With HSE06, we obtain for Mg9Ge5 (P63/m, no. 176) a calculated band gap of 0.12 eV.
Calculations on Ag16In15OsTe24Se8 (P1, no. 1) with r2SCAN+rVV10 yield a calculated band gap of 0.09 eV.